crystal & system & functional & remark & E_ad (negative values indicate attraction to the surface) [eV] \\
\hline
PhSH adsorbed on amorphous SiO2 with 4.1 OH per nm² & molecular adsorption, coverage 0.69 nm⁻² & ωB97M-V//r2SCAN+rVV10 & the same calculation in r2SCAN+rVV10 missed its lab check; one small patch, and a learned potential made the glass; the surface is metastable, as it has a lower form & -0.98 \\